Simulation summary

monoclinic CdGePAs (010) (Cc), 8.2 Å slab
functional: hybrid DFT (HSE06)
IP: 5.57 eV

orthorhombic CsTl₄I₅ (100) (Immm), 9.9 Å slab
functional: DFT-LDA
calculated min. direct gap: 2.712 eV

cubic Rh₃Ga (111) (Pm-3m), 13.1 Å slab
functional: r²SCAN+SOC
DOS near EF (about ±0.2 eV): 1.153 states/eV per atom

trigonal Zr₃IrRh₂Zn₃ (P31m), neutral nitrogen at an interstitial site (Nᵢ), 27 atoms/cell
functional: hybrid DFT (HSE06)
DOS near EF (about ±0.4 eV): 0.530 states/eV per atom